First-principles data

| Compound | Space group | Method | Result |
|---|---|---|---|
| monoclinic Cu<sub>3</sub>RbI<sub>4</sub> | P2, No. 3 | hybrid DFT (HSE06) | calculated least direct gap 3.33 eV |
| tetragonal AuBi<sub>2</sub>O<sub>2</sub>I<sub>3</sub> | P4/nmm, No. 129 | hybrid DFT (HSE06) | calculated least direct gap 1.13 eV |
| ZnTiN2 | P3m1 | hybrid DFT (HSE06) | calculated least direct gap 2.54 eV; density 5.56 g/cm³; energy above competing phases 49 meV/atom |
| orthorhombic AlLiCs<sub>2</sub>Sb<sub>2</sub> | Ibam, No. 72 | hybrid DFT (HSE06) | calculated least direct gap 1.68 eV |